Simulation summary

Q: What does DFT-r2SCAN give for Hg1 Mg1 Pb2 Te4 (#6)?
A: The mean distance d_avg of the 4 nearest atoms from the Pb site is 3.241 Å.